First-principles data

ScRuGe (P-62m, no. 189) (biaxial ε∥ = -1.2%, (0001) plane) was studied in LAK (remark: doubtful), where its energy relative to the unstrained cell equals 4.303 meV/atom. ordered Ga0.75Al0.25N (P-43m, no. 215) (biaxial ε∥ = +2%, (001) plane) was studied in DFT-PBEsol, where its energy relative to the unstrained cell equals 6.784 meV/atom and its mean in-plane stress, positive in tension equals 4.850 GPa. β-quartz SiO2 (uniaxial strain ∥ [11-20]: +2%, transverse dimensions constant) was studied in DFT-PBE, where its energy relative to the unstrained cell equals 3.189 meV/atom and its uniaxial stress, positive in tension equals 3.946 GPa. Within SevenNet-0+D3(BJ) (machine-learned potential), Mg2Zn3CdO6 (Cm, no. 8) (-3% uniaxial strain parallel to [010]) is found to have an energy relative to the unstrained cell of 3.797 meV/atom and a uniaxial stress, positive in tension of -3.211 GPa. Within MACE-MPA-0 (machine-learned potential), TaNbAsP (P3m1, no. 156) (under +1.2% shear between [11-20] and [0001]) is found to have an energy relative to the unstrained cell of 1.040 meV/atom and a shear stress of 1.700 GPa. VO2 (Pnma) (+5.4% shear strain between [100] and [001]) was studied in MACE-MPA-0 (machine-learned potential) (remark: doubtful: it relaxed to a cell whose proportions differ from the given one's by over 8%), where its energy relative to the unstrained cell equals 3.196 meV/atom and its shear stress equals 1.116 GPa. Ge2N2O (Cmc21) (-3% biaxial strain in the (010) plane, other dimensions held) was studied in PET-OMat-S (machine-learned potential), where its energy relative to the unstrained cell equals 17.56 meV/atom and its mean in-plane stress, positive in tension equals -6.907 GPa. Ni4GeSi3 (Pm) (-1.6% biaxial strain in the (001) plane) was studied in GFN1-xTB (tight binding) (remark: doubtful: it relaxed to a cell whose proportions differ from the given one's by over 8%), where its energy relative to the unstrained cell equals 3.288 meV/atom and its mean in-plane stress, positive in tension equals -2.158 GPa. Hf2ZrTi3N6 (Cm) (-2% biaxial strain in the (001) plane) was studied in MACE-MPA-0 (machine-learned potential), where its energy relative to the unstrained cell equals 12.28 meV/atom and its mean in-plane stress, positive in tension equals -9.103 GPa. Within GFN1-xTB (tight binding), Al5InAs3P3 (P1, no. 1) (+1.2% uniaxial strain parallel to [100]) is found to have an energy relative to the unstrained cell of 0.795 meV/atom and a uniaxial stress, positive in tension of 0.944 GPa. Within DFT (LDA), K2SnCl6 (Fm-3m, no. 225) (uniaxial strain ∥ [110]: +2.4%, transverse dimensions constant) is found to have an energy relative to the unstrained cell of 0.851 meV/atom and a uniaxial stress, positive in tension of 0.829 GPa. Within PET-OMat-S (machine-learned potential), rock salt NaH (biaxial ε∥ = -1%, (001) plane) is found to have an energy relative to the unstrained cell of 0.472 meV/atom and a mean in-plane stress, positive in tension of -0.557 GPa.